With WC, we obtain for In2Ga2P2SbAs [Cm] a volume per atom of 26 Å³ per atom.
Calculations on In2AlGaN4 [Pm] with LDA yield a volume per atom of 13 Å³ per atom.